## 3C-CSi, tin incorporated on the carbon sublattice (Sn(C)), neutral, defect concentration 1 × 10²⁰ cm⁻³
HSE06 (partly with r2SCAN force constants) + T-matrix and Boltzmann transport results
remark: the same calculation in r2SCAN missed its lab check
mean defect scattering rate of 2 THz phonons: 1.9 ns⁻¹
mean defect scattering rate of 3 THz phonons: 31 ns⁻¹
mean defect scattering rate of 4 THz phonons: 770 ns⁻¹
mean defect scattering rate of 6 THz phonons: 70 ns⁻¹
mean defect scattering rate of 8 THz phonons: 140 ns⁻¹
mean defect scattering rate of 12 THz phonons: 120 ns⁻¹